Calculated properties

Q: What does r2SCAN give for YRe2 (P63/mmc) (r2SCAN structure)?
A: The ρ₀λ product along a (constant mean free path approximation) is 15.4 ×10⁻¹⁶ Ω m², the ρ₀λ product along c (constant mean free path approximation) is 10.6 ×10⁻¹⁶ Ω m² and the product of bulk resistivity and electron mean free path ρ_0λ (constant λ, conductivity averaged over directions) is 13.4 ×10⁻¹⁶ Ω m².

Q: What does HSE06 give for filled skutterudite Co4Sb12Sn (r2SCAN structure)?
A: The ρ₀ × λ, isotropic constant electron mean free path is 27.2 ×10⁻¹⁶ Ω m².

Q: What does LAK give for AgLi2Sn2 (I4_1/amd, No. 141) (r2SCAN structure)?
A: The ρ₀λ product along a (constant mean free path approximation) is 19.6 ×10⁻¹⁶ Ω m², the ρ₀λ product along c (constant mean free path approximation) is 30.3 ×10⁻¹⁶ Ω m² and the product of bulk resistivity and electron mean free path ρ_0λ (constant λ, conductivity averaged over directions) is 22.2 ×10⁻¹⁶ Ω m².

Task: estimate the PBEsol result for Mg3Sn (P6_3/mmc, No. 194) (r2SCAN structure).
Answer: ρ₀λ product along a (constant mean free path approximation) 11.5 ×10⁻¹⁶ Ω m², ρ₀λ product along c (constant mean free path approximation) 9.50 ×10⁻¹⁶ Ω m² and product of bulk resistivity and electron mean free path ρ_0λ (constant λ, conductivity averaged over directions) 10.7 ×10⁻¹⁶ Ω m²

Task: estimate the PBEsol result for Ga2Li3 (R-3m, No. 166) (r2SCAN structure).
Answer: ρ₀λ product along a (constant mean free path approximation) 14.4 ×10⁻¹⁶ Ω m², ρ₀λ product along c (constant mean free path approximation) 18.0 ×10⁻¹⁶ Ω m² and product of bulk resistivity and electron mean free path ρ_0λ (constant λ, conductivity averaged over directions) 15.4 ×10⁻¹⁶ Ω m²

Q: What does HSE06 give for L21 AlPd2Zr (remark: not checked against measurements; the lattice has imaginary phonons at 295 K in one or more functionals)?
A: The ρ₀ × λ, isotropic constant electron mean free path is 11.5 ×10⁻¹⁶ Ω m².

Q: What does LAK give for Li2SiZn (P6_3/mmc, No. 194) (r2SCAN structure)?
A: The ρ₀λ product along a (constant mean free path approximation) is 37.1 ×10⁻¹⁶ Ω m², the ρ₀λ product along c (constant mean free path approximation) is 154 ×10⁻¹⁶ Ω m² and the product of bulk resistivity and electron mean free path ρ_0λ (constant λ, conductivity averaged over directions) is 49.7 ×10⁻¹⁶ Ω m².

Q: What does r2SCAN give for AlNi2V (Fm-3m, No. 225) (r2SCAN structure) (remark: the lattice has imaginary phonons at 295 K in one or more functionals)?
A: The ρ₀ × λ, isotropic constant electron mean free path is 11.1 ×10⁻¹⁶ Ω m².

Task: estimate the HSE06 result for AgLi (I4_1/amd, No. 141) (r2SCAN structure) (remark: the lattice has imaginary phonons at 295 K in one or more functionals).
Answer: ρ₀λ product along a (constant mean free path approximation) 10.5 ×10⁻¹⁶ Ω m², ρ₀λ product along c (constant mean free path approximation) 10.7 ×10⁻¹⁶ Ω m² and product of bulk resistivity and electron mean free path ρ_0λ (constant λ, conductivity averaged over directions) 10.6 ×10⁻¹⁶ Ω m²

Q: What does HSE06 give for CrB-type GeY (r2SCAN structure, axes c < a < b)?
A: The ρ₀λ product along a (constant mean free path approximation) is 71.6 ×10⁻¹⁶ Ω m², the resistivity–mean free path product for transport along b, constant-λ approximation is 34.7 ×10⁻¹⁶ Ω m², the ρ₀λ product along c (constant mean free path approximation) is 8.34 ×10⁻¹⁶ Ω m² and the product of bulk resistivity and electron mean free path ρ_0λ (constant λ, conductivity averaged over directions) is 18.4 ×10⁻¹⁶ Ω m².

Q: What does r2SCAN+SOC give for Ge3Zr5 (P6_3/mcm, No. 193) (r2SCAN structure)?
A: The ρ₀λ product along a (constant mean free path approximation) is 32.4 ×10⁻¹⁶ Ω m², the ρ₀λ product along c (constant mean free path approximation) is 17.8 ×10⁻¹⁶ Ω m² and the product of bulk resistivity and electron mean free path ρ_0λ (constant λ, conductivity averaged over directions) is 25.5 ×10⁻¹⁶ Ω m².

Task: estimate the PBEsol result for Heusler Cu2ZrAl (Fm-3m) (r2SCAN structure).
Answer: ρ₀ × λ, isotropic constant electron mean free path 12.2 ×10⁻¹⁶ Ω m²

Task: estimate the r2SCAN result for ε-InNi (P6/mmm, No. 191) (remark: not checked against measurements).
Answer: ρ₀λ product along a (constant mean free path approximation) 32.8 ×10⁻¹⁶ Ω m², ρ₀λ product along c (constant mean free path approximation) 6.08 ×10⁻¹⁶ Ω m² and product of bulk resistivity and electron mean free path, averaged over current directions, with constant mean free path 13.3 ×10⁻¹⁶ Ω m²

Task: estimate the LAK result for Ga2LiPt (Fm-3m, No. 225) (r2SCAN structure).
Answer: ρ₀ × λ, isotropic constant electron mean free path 10.2 ×10⁻¹⁶ Ω m²

Q: What does RPBE give for NiBe (Pm-3m) (remark: not checked against measurements; the lattice has imaginary phonons at 295 K in one or more functionals)?
A: The ρ₀ × λ, isotropic constant electron mean free path is 7.32 ×10⁻¹⁶ Ω m².

Q: What does r2SCAN+SOC give for CrB-type ScSi (Cmcm) (remark: not checked against measurements)?
A: The ρ₀λ product along a (constant mean free path approximation) is 41.4 ×10⁻¹⁶ Ω m², the resistivity–mean free path product for transport along b, constant-λ approximation is 29.7 ×10⁻¹⁶ Ω m², the ρ₀λ product along c (constant mean free path approximation) is 6.97 ×10⁻¹⁶ Ω m² and the product of bulk resistivity and electron mean free path, averaged over current directions, with constant mean free path is 14.9 ×10⁻¹⁶ Ω m².

Q: What does LAK give for Ru3Sn7 (Im-3m, No. 229) (r2SCAN structure)?
A: The ρ₀ × λ, isotropic constant electron mean free path is 25.8 ×10⁻¹⁶ Ω m².

Q: What does PBEsol give for Al2Pd (Fm-3m, No. 225) (remark: not checked against measurements)?
A: The ρ₀ × λ, isotropic constant electron mean free path is 7.81 ×10⁻¹⁶ Ω m².

Q: What does LAK give for BaPtSb (P-6m2, No. 187) (r2SCAN structure) (remark: without dispersion, so weakly bound layers or chains may lie too far apart)?
A: The ρ₀λ product along a (constant mean free path approximation) is 13.4 ×10⁻¹⁶ Ω m², the ρ₀λ product along c (constant mean free path approximation) is 64.5 ×10⁻¹⁶ Ω m² and the product of bulk resistivity and electron mean free path ρ_0λ (constant λ, conductivity averaged over directions) is 18.2 ×10⁻¹⁶ Ω m².

Task: estimate the r2SCAN+SOC result for CuHf5Pb3 (P6_3/mcm, No. 193) (r2SCAN structure).
Answer: ρ₀λ product along a (constant mean free path approximation) 50.6 ×10⁻¹⁶ Ω m², ρ₀λ product along c (constant mean free path approximation) 9.74 ×10⁻¹⁶ Ω m² and product of bulk resistivity and electron mean free path ρ_0λ (constant λ, conductivity averaged over directions) 21.1 ×10⁻¹⁶ Ω m²

Q: What does r2SCAN+SOC give for YBi2Cu2O4Se2 (I4/mmm) (r2SCAN structure)?
A: The ρ₀λ product along a (constant mean free path approximation) is 32.8 ×10⁻¹⁶ Ω m², the ρ₀λ product along c (constant mean free path approximation) is 984 ×10⁻¹⁶ Ω m² and the product of bulk resistivity and electron mean free path ρ_0λ (constant λ, conductivity averaged over directions) is 48.4 ×10⁻¹⁶ Ω m².

Q: What does HSE06 give for Ta2Be17 (R-3m) (r2SCAN structure)?
A: The ρ₀λ product along a (constant mean free path approximation) is 16.3 ×10⁻¹⁶ Ω m², the ρ₀λ product along c (constant mean free path approximation) is 14.4 ×10⁻¹⁶ Ω m² and the product of bulk resistivity and electron mean free path ρ_0λ (constant λ, conductivity averaged over directions) is 15.6 ×10⁻¹⁶ Ω m².

Q: What does r2SCAN+SOC give for PdSn3 (Cmce, No. 64) (r2SCAN structure, axes b < c < a)?
A: The ρ₀λ product along a (constant mean free path approximation) is 18.3 ×10⁻¹⁶ Ω m², the resistivity–mean free path product for transport along b, constant-λ approximation is 18.6 ×10⁻¹⁶ Ω m², the ρ₀λ product along c (constant mean free path approximation) is 21.3 ×10⁻¹⁶ Ω m² and the product of bulk resistivity and electron mean free path ρ_0λ (constant λ, conductivity averaged over directions) is 19.3 ×10⁻¹⁶ Ω m².

Q: What does PBEsol give for La6Pd13Zn4 (Im-3m, No. 229) (r2SCAN structure)?
A: The ρ₀ × λ, isotropic constant electron mean free path is 28.4 ×10⁻¹⁶ Ω m².